[r2SCAN] orthorhombic SrAu4Si2 [Cmmm, No. 65]: electron occupation of the 5d subshell per gold atom = 9.7, mean energy of the filled gold 5d states measured from the Fermi level = -4.98 eV, electron occupation of the 3p subshell per silicon atom = 3.3, mean energy of the filled silicon 3p states measured from the Fermi level = -3.98 eV
[r2SCAN] orthorhombic Er2Al3Ge4 [Cmce, No. 64]: electron occupation of the 5d subshell per erbium atom = 2.2, mean energy of the filled erbium 5d states measured from the Fermi level = -3.47 eV, electron occupation of the 3p subshell per aluminum atom = 1.9, mean energy of the filled aluminum 3p states measured from the Fermi level = -5.48 eV, electron occupation of the 4s subshell per germanium atom = 1.3, mean energy of the filled germanium 4s states measured from the Fermi level = -8.96 eV
[r2SCAN] orthorhombic RhPd5Zn6 [Cmmm, No. 65]: electron occupation of the 4d subshell per rhodium atom = 8.8, mean energy of the filled rhodium 4d states measured from the Fermi level = -2.37 eV, electron occupation of the 4d subshell per palladium atom = 9.6, mean energy of the filled palladium 4d states measured from the Fermi level = -3.44 eV, electron occupation of the 3d subshell per zinc atom = 10, mean energy of the filled zinc 3d states measured from the Fermi level = -7.49 eV
[r²SCAN+rVV10] C44H32O2P2 [C2]: electron occupation of the 2p subshell per oxygen atom = 4.4, barycentre of the filled part of the O 2p band referenced to the valence band edge E_v = -5.05 eV
[r2SCAN] MgTa2O6 [Pmn21]: electron occupation of the 5d subshell per tantalum atom = 2.3, barycentre of the filled part of the Ta 5d band referenced to the valence band edge E_v = -3.73 eV, electron occupation of the 2p subshell per oxygen atom = 5.0, barycentre of the filled part of the O 2p band referenced to the valence band edge E_v = -2.30 eV
[r2SCAN] cubic La3Ni6Zn2 [Im-3m, No. 229]: electron occupation of the 3d subshell per zinc atom = 9.9, mean energy of the filled zinc 3d states measured from the Fermi level = -7.47 eV
[r²SCAN+rVV10] Ba4SbTe2I [P2/m]: electron occupation of the 5p subshell per barium atom = 6.0, barycentre of the filled part of the Ba 5p band referenced to the valence band edge E_v = -13.75 eV, electron occupation of the 5s subshell per antimony atom = 1.8, barycentre of the filled part of the Sb 5s band referenced to the valence band edge E_v = -7.54 eV, electron occupation of the 5p subshell per antimony atom = 5.0, barycentre of the filled part of the Sb 5p band referenced to the valence band edge E_v = -0.67 eV
[r2SCAN] TaPd2Au2 [C2/m]: electron occupation of the 5d subshell per tantalum atom = 3.9, mean energy of the filled tantalum 5d states measured from the Fermi level = -3.06 eV, electron occupation of the 4d subshell per palladium atom = 9.3, mean energy of the filled palladium 4d states measured from the Fermi level = -3.15 eV, electron occupation of the 5d subshell per gold atom = 9.6, mean energy of the filled gold 5d states measured from the Fermi level = -5.06 eV
[r2SCAN] CaB2S4 [P21/c]: electron occupation of the 2p subshell per boron atom = 2.3, electron occupation of the 3p subshell per sulfur atom = 4.5, barycentre of the filled part of the S 3p band referenced to the valence band edge E_v = -2.82 eV
[r2SCAN] monoclinic La4CoBi [C2/m, No. 12]: electron occupation of the 5d subshell per lanthanum atom = 2.3, mean energy of the filled lanthanum 5d states measured from the Fermi level = -1.63 eV, electron occupation of the 4f subshell per lanthanum atom = 0.2, mean energy of the filled lanthanum 4f states measured from the Fermi level = -1.43 eV, electron occupation of the 3d subshell per cobalt atom = 7.8, mean energy of the filled cobalt 3d states measured from the Fermi level = -2.03 eV
[r2SCAN] orthorhombic La2Au3In [Fmmm, No. 69]: electron occupation of the 5s subshell per indium atom = 1.3, mean energy of the filled indium 5s states measured from the Fermi level = -5.75 eV, electron occupation of the 5p subshell per indium atom = 2.3, mean energy of the filled indium 5p states measured from the Fermi level = -2.20 eV
[r2SCAN] monoclinic CuScSnSe3 [C2/m, No. 12]: electron occupation of the 3d subshell per copper atom = 9.8, barycentre of the filled part of the Cu 3d band referenced to the valence band edge E_v = -2.29 eV, electron occupation of the 3d subshell per scandium atom = 1.7, electron occupation of the 5s subshell per tin atom = 1.9, barycentre of the filled part of the Sn 5s band referenced to the valence band edge E_v = -6.29 eV, electron occupation of the 5p subshell per tin atom = 1.6